Computed values

With r2SCAN+D3(BJ), we obtain for AlB3N4 (P-6m2) (4 GPa) a change in volume of -8.831 %.

Calculations on Cd2SeTe (P3m1) (at 2 GPa) with DFT-LDA yield a change in volume of -3.551 %.